r2SCAN meta-GGA predicts that Mg26ZnS27 [F-43m, no. 216] has a mass density of 2.13 g cm⁻³, a ΔE vs. competing phases of 32 meV atom⁻¹ and a cohesive energy per atom of 3.95 eV atom⁻¹.
r²SCAN+rVV10 gives CsNi3In5 [P6/mmm, no. 191] a mass density of 6.40 g cm⁻³, a ΔE vs. competing phases of 50 meV atom⁻¹, a cohesive energy per atom of 3.39 eV atom⁻¹ and a DOS at the Fermi level of 0.31 per eV per atom.
r2SCAN meta-GGA predicts that NaCa5GeAsO2 [Pmma, no. 51] has a mass density of 3.32 g cm⁻³, a ΔE vs. competing phases of 25 meV atom⁻¹ and a cohesive energy per atom of 4.21 eV atom⁻¹.
r2SCAN meta-GGA predicts that Ag2Ru2O7 [Imma, no. 74] has a mass density of 6.85 g cm⁻³, a cohesive energy per atom of 4.21 eV atom⁻¹ and a DOS at the Fermi level of 0.381 per eV per atom.